Calculations on C8H4N2 (P21/c) with rVV10 yield an enthalpy of formation of 0.05 eV per atom.
Calculations on CrPb2 (P6222) with PBEsol yield an average volume per atom of 24.3 A^3/atom.
Calculations on CTe$_2$ (Pnma) with LDA yield a reciprocal of the direction-averaged inverse hole effective mass of 0.596 m0.
Calculations on NbSbTe (P4/nmm) with r2SCAN (remark: without LO-TO splitting) yield a highest-frequency Γ mode without LO–TO splitting of 200 1/cm.
Calculations on Pb2ZrTiO6 (Pmm2) (+1.5% biaxial strain in the (001) plane) with PBEsol yield a calculated band-gap energy of 2.27 eV.
Calculations on the Mo-Pt-Ni compound MoPt$_4$Ni$_3$ (I4/mmm) (pressure: 6 GPa) with PBEsol yield a density of electronic states g(E) within roughly 0.2 eV on either side of the Fermi level of 1.312 states/eV per atom.
Calculations on iron gallium germanide (Fe$_8$GaGe$_2$) (Immm) with r2SCAN yield a mass density of 7.786 g/cm^3, an average nearest-neighbor distance of 2.501 Å, a unit-cell edge length a of 3.730 Å, a lattice constant b of 7.099 Å, a length of lattice vector c of 10.66 Å and a mean first-shell distance at the Fe site of 2.621 Å.
With vdW-DF2, we obtain for Ga$_5$N$_4$P (I$\bar{4}$m2) a density of electronic states g(E) within roughly 0.2 eV on either side of the Fermi level of 0.058 states/eV per atom.
With LDA, we obtain for δ-AlF$_6$K$_3$ (initial space group: Immm) a calculated direct gap E$_g$,dir of 6.616 eV.
Calculations on the Cr-Ni compound Cr$_3$Ni (Cmmm) with r2SCAN yield a mass density of 8.047 g/cm^3, an average nearest-neighbor distance of 2.414 Å, a unit-cell edge length a of 2.906 Å, a lattice constant b of 3.854 Å, a length of lattice vector c of 7.910 Å and an average nearest-neighbor distance at the 14-coordinate Ni site of 2.581 Å.
Calculations on C$_{10}$H$_{14}$MgN$_4$O$_8$ (P$\bar{1}$) ((001) biaxial strain, ε = -1.5%) with CAM-B3LYP yield a calculated direct gap E$_g$,dir of 8.071 eV.
Calculations on Ag2CuPO4 (P1) (+1.6% uniaxial strain along [001]) with PBEsol yield a reciprocal of the direction-averaged inverse hole effective mass of 2.392 m0, a strain energy of 0.444 meV atom⁻¹ and a σ (uniaxial, tension positive) of 0.922 GPa.
With r2SCAN+rVV10+SOC, we obtain for BaClSbSr (R3m) an enthalpy of formation of -1.88 eV per atom.
With HSE06, we obtain for cadmium lanthanum manganese oxide (CdLa$_2$MnO$_6$) (R3) (ordered R3 structure with 43% unlike-atom pairs) a net spin moment of 0.30 μB per atom.
Calculations on the Hf-Ru-Zn compound Hf$_4$Ru$_3$Zn (P4/mmm) (pressure: 2 GPa) with PBEsol yield a calculated band-gap energy of 0.00 eV.
With PBE0-1/3, we obtain for Cd$_3$S$_2$Te (Cm) ((001) biaxial strain, ε = +1.5%) a calculated direct gap E$_g$,dir of 2.596 eV.
Calculations on palladium tantalum fluoride (PdTaF$_6$) (C2/m) with r2SCAN+rVV10 (remark: doubtful: two programs disagree under rev-vdW-DF2) yield a unit-cell edge length a of 7.647 Å.
Calculations on Au6ZnGa (P-6m2) with HSE06 yield a calculated band-gap energy of 0.00 eV.
With HSE06, we obtain for calcium copper arsenide (CaCuAs) (P6$_3$/mmc) (remark: doubtful) a calculated band-gap energy of 0.55 eV.
Calculations on the V-Mo compound V$_{11}$Mo (Immm) with PBEsol (remark: without LO-TO splitting) yield a highest-frequency Γ mode without LO–TO splitting of 282 1/cm.
With GLLB-SC, we obtain for CdClI (P2$_1$/m) (uniaxially strained by +3.6% along [001], zero transverse strain) (remark: doubtful) a reciprocal of the direction-averaged inverse hole effective mass of 0.785 m0.
Calculations on ScGa2BN4 (R3m) (on the lattice of ScAl2BN4) with r2SCAN yield a reciprocal of the direction-averaged inverse hole effective mass of 0.665 m0.
With OFR2, we obtain for the Ru-Co-Ni compound Ru$_5$CoNi$_2$ (I4/mmm) a density of electronic states g(E) within roughly 0.2 eV on either side of the Fermi level of 1.114 states/eV per atom, a spin polarization ratio near the Fermi energy of 1.71 % and a maximum local spin moment of 1.326 Bohr magnetons.
With PBEsol+DMFT, we obtain for naquite (FeSi) a largest persistent d-electron local moment in the paramagnet of 0.266 Bohr magnetons and a largest instantaneous d-electron local moment of 1.611 Bohr magnetons.